First-principles data

| formula | case | functional | remark | s-orbital spin population in the atom's PAW sphere [electrons] | n<sub>p</sub>↑ − n<sub>p</sub>↓ within the atomic PAW sphere [electrons] |
|---|---|---|---|---|---|
| a-InGaZnO<sub>4</sub> cooled at a rate of 3 × 10¹² K/s | O atom (neighbours Ga at 1.81 Å (which has 3 O), Zn at 1.96 Å (4 O), In at 2.19 Å (6 O); 3.05 Å from the defect) at an O vacancy (charge +1; the missing O was bonded to 2 Ga and 1 Zn; nearest metals Ga at 1.8 Å, Zn at 2.0 Å, Ga at 2.6 Å, Ga at 3.0 Å and Zn at 3.5 Å) | HSE06 on r²SCAN geometries | a learned potential made the glass; this form is never the stable one in HSE06 | 0.007 | 0.064 |